DFT results

## monoclinic ZrO2, Sc_Zr-Cl_O, charge +1, spin 1/2, on the O site with 3 Zr at a mean 2.09 Å, about C1 symmetry, nucleus: Zr with 7 O at 2.04 to 2.27 Å, 2.18 Å from the atom with the most spin
HSE results
remark: this charge is never the stable one
quadrupolar coupling constant of ⁹¹Zr: 13.9 MHz
η: 0.07
Voronoi spin population of the atom: -0.013 electrons
s-projected spin magnetization within the atom's PAW sphere: -0.002 electrons
p-orbital spin population in the atom's PAW sphere: -0.001 electrons
d contribution to the site's PAW-sphere spin magnetisation: -0.010 electrons